At the BEEF-vdW level, the (001) surface of Zr2Pd2Au (Cmcm) (4.9 Å film) shows a work function Φ of 4.11 eV.

At the optB86b-vdW level, Mn2ZnC (P6_3/mmc, no. 194) (remark: doubtful: it includes the strain energy of another functional's geometry) shows a ΔHf of -0.10 eV atom⁻¹.

At the HSE level, a zirconium dopant on a calcium site in Ca2AgCu3Sn4 (C222, no. 21) (substitution level 1/6) shows a density of states N(E) averaged over approximately EF ± 0.4 eV of 0.302 states/eV per atom.

At the HISS level, the (100) InTaO3 surface (C2/m, no. 12) (9.5 Å slab) shows a calculated smallest direct gap of 1.647 eV.